Crystal, Space group, experiment, Method, Result
Ga2BeMn4Ti, R3m, -, r2SCAN, crystal density 6.29 g/cm³; atomization energy per atom 3.53 eV per atom; DOS at the Fermi level 0.76 per eV per atom
Ni2EuP2, I4/mmm, "density 7.49 g/cm³ (ThCr2Si2 type, X-ray density, X-ray diffraction)", r2SCAN, crystal density 7.52 g/cm³; atomization energy per atom 4.62 eV per atom; DOS at the Fermi level 0.62 per eV per atom
U4K3O12, P4mm, -, r2SCAN, crystal density 6.73 g/cm³; formation energy with respect to competing phases 27 meV per atom; atomization energy per atom 6.28 eV per atom
Er2O2Se, P-3m1, -, r2SCAN, crystal density 8.88 g/cm³; formation energy with respect to competing phases -85 meV per atom
CONBr, Cmc21, -, r2SCAN+rVV10, crystal density 2.85 g/cm³; formation energy with respect to competing phases 464 meV per atom; atomization energy per atom 4.28 eV per atom
M-yttrium orthotantalate, -, YTaO4 (phase not stated): density 7.5 g/cm³ (Nb-activated phosphor), r2SCAN, crystal density 7.53 g/cm³; formation energy with respect to competing phases -60 meV per atom
Be4CrV, F-43m, -, r2SCAN, crystal density 4.03 g/cm³; atomization energy per atom 4.15 eV per atom; DOS at the Fermi level 0.25 per eV per atom
ThFeS3, Cmcm, -, r2SCAN, crystal density 6.39 g/cm³; atomization energy per atom 5.47 eV per atom
Mn2LuSi2, I4/mmm, -, PBE, crystal density 7.46 g/cm³; formation energy with respect to competing phases -74 meV per atom; atomization energy per atom 4.82 eV per atom; DOS at the Fermi level 0.48 per eV per atom
RuMoSi, Pnma, -, r2SCAN, crystal density 8.94 g/cm³; atomization energy per atom 5.93 eV per atom; DOS at the Fermi level 0.50 per eV per atom
NiK3S3, C2/m, -, r2SCAN, crystal density 2.33 g/cm³; formation energy with respect to competing phases 31 meV per atom; atomization energy per atom 3.32 eV per atom
Fe3Sb2, P-6m2, -, r2SCAN, crystal density 8.07 g/cm³; formation energy with respect to competing phases 186 meV per atom; atomization energy per atom 3.63 eV per atom; DOS at the Fermi level 0.53 per eV per atom
VLaSrO4, I4mm, -, PBEsol, crystal density 6.21 g/cm³; DOS at the Fermi level 0.23 per eV per atom
Pb4PdBa5, P-1, -, r2SCAN, crystal density 6.76 g/cm³; formation energy with respect to competing phases 49 meV per atom; atomization energy per atom 3.27 eV per atom; DOS at the Fermi level 0.33 per eV per atom
MgLiH3, R3c, -, r2SCAN, crystal density 1.22 g/cm³; formation energy with respect to competing phases 9 meV per atom; atomization energy per atom 2.40 eV per atom
Li2Po (dilithium polonide), Fm-3m, -, r2SCAN+rVV10, crystal density 4.97 g/cm³; formation energy with respect to competing phases -221 meV per atom; atomization energy per atom 2.88 eV per atom
AlB2-type LuB2, P6/mmm, density 9.656 g/cm³ (X-ray density), PBE, crystal density 9.75 g/cm³; formation energy with respect to competing phases -151 meV per atom; atomization energy per atom 6.24 eV per atom; DOS at the Fermi level 0.29 per eV per atom
hexagonal zirconium(II) oxide, -, -, PBE, crystal density 6.84 g/cm³; atomization energy per atom 7.31 eV per atom; DOS at the Fermi level 0.04 per eV per atom
CoMn2, I4/mmm, -, r2SCAN, crystal density 7.45 g/cm³; atomization energy per atom 3.96 eV per atom; DOS at the Fermi level 0.15 per eV per atom
Co2Sr7O10, Immm, -, r2SCAN, crystal density 5.14 g/cm³; formation energy with respect to competing phases 36 meV per atom; atomization energy per atom 5.19 eV per atom
nadorite (PbSbO2Cl), -, "density 7.02 g/cm³ (nadorite, single crystal, measured specific gravity)", r2SCAN+U, crystal density 6.93 g/cm³; formation energy with respect to competing phases -56 meV per atom
MgEuF4, Cmc21, "MgEuF4 (Cmcm): density 5.21 g/cm³ (X-ray density, X-ray powder diffraction)", PBE, crystal density 4.98 g/cm³; formation energy with respect to competing phases 25 meV per atom; atomization energy per atom 4.96 eV per atom
BeBO2F, P21, -, PBE, crystal density 2.65 g/cm³; atomization energy per atom 6.18 eV per atom
CsH, P63/mmc, "CsH (Fm-3m): density 3410 kg/m³ (298 K), cohesive energy 82 kcal/mol (atomization energy per formula unit)", r2SCAN+rVV10, crystal density 3.58 g/cm³; formation energy with respect to competing phases 30 meV per atom; atomization energy per atom 1.83 eV per atom
TlSbO3, P-31c, -, r2SCAN, crystal density 6.79 g/cm³; atomization energy per atom 4.03 eV per atom
Lu2SF4, R-3m, -, r2SCAN+rVV10, crystal density 8.43 g/cm³; formation energy with respect to competing phases 52 meV per atom; atomization energy per atom 6.15 eV per atom
LiVBO4, Cmcm, -, r2SCAN+U, crystal density 3.79 g/cm³; formation energy with respect to competing phases 71 meV per atom
Cs2ZnSnO4, I-4, -, r2SCAN+rVV10, crystal density 5.57 g/cm³; formation energy with respect to competing phases 53 meV per atom; atomization energy per atom 4.00 eV per atom
Ga3Zr5Ge, P63/mcm, -, PBEsol, crystal density 7.20 g/cm³; DOS at the Fermi level 0.94 per eV per atom
Sr4Ni2Mn2O11, R-3m, -, r2SCAN, crystal density 5.15 g/cm³; atomization energy per atom 5.13 eV per atom
RbYbBr3, Pnma, -, r2SCAN+rVV10, crystal density 4.87 g/cm³; formation energy with respect to competing phases 9 meV per atom; atomization energy per atom 3.64 eV per atom
TiMnCuBe3, P63mc, -, r2SCAN, crystal density 5.00 g/cm³; formation energy with respect to competing phases 9 meV per atom; atomization energy per atom 4.10 eV per atom; DOS at the Fermi level 0.61 per eV per atom